BaCo(CO3)2 (P-1); r²SCAN+U; average spin moment per Co atom including induced moments: 3 μB
monoclinic lanthanum molybdenum oxide (LaMoO4) (C2/c); r²SCAN+U; average spin moment per Mo atom including induced moments: 1 μB
tetragonal palladium gallium rhodium oxide (PdGaRhO6) (P4_2nm); DFT (r2SCAN); average spin moment per Rh atom including induced moments: 1.73 μB
Sr2Ir2O7 (Fd-3m); DFT (r2SCAN); average spin moment per Ir atom including induced moments: 0.40 μB